Calculated properties

crystal	system	functional	remark	result
bare β-Si3N4(0001)	C atom (in C2H5; bonded to 2 H and C, and to Si of the surface) of reacted C2H6 (split into C2H5 (on Si) and H (on N)), coverage 0.67 per nm²	r²SCAN ΔSCF on r²SCAN+rVV10 geometries	its lab check passed, but had no case like this; the surface is metastable, as it has a lower form; other products may be lower	C 1s binding energy (referenced to the vacuum level of the adsorbate-free surface, calibrated to one measured line) 289.13 eV
clean Ir(111)	band of the C-C stretch of CH bonded to two C and Ru (the lower in wavenumber of 2 such; one mode per cell) at the reacting site after the step RuCp2 → Ru(C5H5)* + C5H5*, cell covering 1.0 square nanometres	DFT (PBEsol)	such values missed their lab check in r2SCAN+rVV10; the product may have lower forms	harm. freq. 1116 1/cm